Formula; Space group; System; Functional; E_surf [J/m^2]
SrAu2(101) surface; Imma; top layer 2 Au, then Sr; r2SCAN; 0.87